Formula & Case & Theory & Remark & Base-10 logarithm of the zero-point-corrected forward rate in s⁻¹ at 125 °C & Base-10 logarithm of the zero-point-corrected forward rate in s⁻¹ at 400 °C \\
\hline
oxygen vacancy near the interface between a HfO₂/SiO₂ stack and Si₀.₇₅Ge₀.₂₅(001) strained to the silicon lattice & 1.2 Å into the amorphous SiO2 from interface 1, the upper (001) face of Si0.75Ge0.25 against SiO2, total charge +1, reaction: among the atoms of Si-H-Si, a step that breaks Si-H and forms O-H & HISS + transition-state theory with a kT/h prefactor & one path at one site in one model; a more direct path may be much lower; not checked against measurements & -26.2 & -10.0 \\